Compound & Space group & Functional & Result & experiment \\
\hline
Os5V3Si & P-31m, No. 162 & r²SCAN & total magnetic moment per atom 0.00 Bohr magnetons per atom & - \\
NbZrTe2I2 & Imm2, No. 44 & r2SCAN+rVV10 & total magnetic moment per atom 0.00 Bohr magnetons per atom & - \\
ordered Cs0.5Li0.5Ge & Fd-3m, No. 227 & r²SCAN & average volume per atom 31.3 Å^3/atom & - \\
InZr2N & P6_3/mmc, No. 194 & r²SCAN & calculated energy gap 0.00 eV & - \\
PbO & Cmc2_1, No. 36 & HSE06+D3 & formation energy -1.00 eV atom⁻¹ & PbO (phase not stated): formation enthalpy = -219 kJ/mol (298 K) \\
FePO4 & C2, No. 5 & r²SCAN & density ρ 2.23 g/cm3; energy relative to competing phases 32 meV/atom; energy of cohesion 5.32 eV atom⁻¹ & FePO4 (α, trigonal, P3121): density = 3.05 g/cm³ (298 K, average of several determinations, X-ray crystal structure) \\
In2AuAgTe4 & P2_1, No. 4 & r2SCAN+rVV10 & total magnetic moment per atom 0.00 Bohr magnetons per atom & - \\
CuCs2Br4 & Pnma, No. 62 & r2SCAN+rVV10 & density ρ 4.25 g/cm3; energy relative to competing phases 9 meV/atom; energy of cohesion 3.02 eV atom⁻¹ & - \\
Li2MoO4 & I4/mmm & r²SCAN & calculated minimum direct band gap 4.39 eV & - \\
Be4Rh2Mg & I4/mmm, No. 139 & GGA-PBE & formation energy -0.39 eV atom⁻¹ & - \\
TaAgCs2S4 & Fddd, No. 70 & r2SCAN+rVV10 & density ρ 4.46 g/cm3; energy relative to competing phases -13 meV/atom; energy of cohesion 4.43 eV atom⁻¹ & - \\
ScNaRb2Cl6 & Fm-3m, No. 225 & HSE & calculated energy gap 5.54 eV & - \\